Simulation summary

Within DFT (r2SCAN), CaCuZnMnSe4 (No. 160) is found to have a formation energy of -0.98 eV/atom.
Within DFT (r2SCAN), InZr3N5 (No. 8) is found to have a formation energy of -1.32 eV/atom.